First-principles data

CdSe7Zn6 (space group No. 160) | DFT (PBEsol) | electron effective mass: 0.08 m0
CsYTe2 (space group R3m) | DFT (PBEsol) | c33: 59.75 GPa | c44: 18.11 GPa | ν_H: 0.265 | polycrystalline longitudinal sound velocity: 3.134 km/s | v_t (polycrystal): 1.773 km/s | Debye temperature from elastic constants: 175.0 K